[r2SCAN on r2SCAN+rVV10 geometries] (101) surface of α-cristobalite SiO2 with a single-silanol density of 4.9 nm⁻², N atom (in C8H26N4Zr; bonded to H, 2 C and Zr) of reacted Zr(NMe2)4 (turned into C8H26N4Zr (with H2 from the slab, on O)), 0.61 nm⁻² coverage (remark: other products may be lower): Bader charge of N (ground state) = -1.21 e, Bader charge of N (with the core hole, counting its charge) = -1.22 e, adsorbate's gain of Bader electrons with the core hole (which overstates the charge transfer) = 0.06
[r²SCAN] β-Si3N4, substitutional Au impurity at the Si site (Au_Si), q = -1 (remark: the ground state's spin is unsure): Bader charge of N (one atom 3.0 Å from the defect's centre) = -2.27 e, Bader charge of Si (mean over 2 atoms 3.1 Å from the defect's centre) = 3.08 e, Bader charge of Si (mean over 2 atoms 3.2 Å from the defect's centre) = 3.09 e, Bader charge of Si (one atom 3.3 Å from the defect's centre) = 3.08 e, Bader charge of N (one atom 3.4 Å from the defect's centre) = -2.32 e, Bader charge of Si (one atom 3.4 Å from the defect's centre) = 3.08 e
[r2SCAN on r2SCAN+rVV10 geometries] clean (10-10) surface of AlN, N atom (in C2H6N; bonded to 2 C, and to Al of the surface) of reacted SiMe2(NMe2)2 (split into C4H12NSi (on Al and N) and C2H6N (on Al)), 1.08 nm⁻² coverage (remark: other products may be lower): Bader charge of N (ground state) = -1.46 e, Bader charge of N (with the core hole, counting its charge) = -1.29 e, adsorbate's gain of Bader electrons with the core hole (which overstates the charge transfer) = 0.16
[r2SCAN on r2SCAN+rVV10 geometries] Ru(0001) with one fcc-bound H atom per top-layer Ru atom, N atom (bonded to O, and to 3 Ru of the surface) of intact adsorbed NO, 0.99 nm⁻² coverage (remark: a bond of the surface opens): Bader charge of N (ground state) = -0.09 e, Bader charge of N (with the core hole, counting its charge) = -0.45 e, adsorbate's gain of Bader electrons with the core hole (which overstates the charge transfer) = 1.09